Simulation summary

| formula | case | functional | remark | base-10 logarithm of the per-bond reaction rate in s⁻¹ under equilibrium with the gas phase (p = 1 bar, T = 25 °C) |
|---|---|---|---|---|
| BPSG oxide with atomic ratios B/Si = 3/14 and P/Si = 2/14 (simulation cell Si28B6P4O75) | reaction P-O + NH3 → P-NH2 + H-O of one molecule with one P-O bond, at one 1.57 Å bond picked as typical, with the attacked P bonded to 4 O, and the leaving O to 1 P and 1 Si at an angle of 138° to the bond | transition-state theory on r2SCAN+rVV10 | not checked against measurements; the glass is a bond-switching model; other bonds change too; may be several orders of magnitude too high; the highest of 2 saddles; the H passes by way of another atom; a higher saddle may lie on the way; no tunnelling or back reaction | -19.0 |